Calculated properties

O vacancy near the SiO2/strained-Si0.75Ge0.25(110) interface, strain set by Si, z = 0.3 Å into a-SiO2 (z = 0 at interface 1), bonding neighbors: 2 Si | HISS (remark: one site in one model; shallow levels aren't counted) | charge state stable throughout the band gap of Si0.75Ge0.25: 0.00 e